Q: What does GGA-PBEsol give for Pd₃LaSi in P4mm?
A: The lowest q = 0 optical phonon frequency ν_opt (minus sign if imaginary) is 87.51 cm-1, the basal-plane resistivity due to electron-phonon scattering at room temperature is 36.19 μΩ cm, the phonon resistivity ρ_ph parallel to c at room temperature is 20.12 μΩ cm, the e-ph coupling constant is 0.426 and the 300 K electron mean free path is 6.052 nm.

Q: What does AM05 give for Ce2TeH4 in R-3m?
A: The volume is 14.7 Å3/atom.

Task: estimate the PET-MAD-S 1.6 (machine-learned potential) result for ZrSn3S6Se2 in R-3m.
Answer: ΔH_f -0.80 eV atom⁻¹

Q: What does GGA-PBEsol give for CaSrBr₄ in Cmmm?
A: The static relative permittivity is 7.7.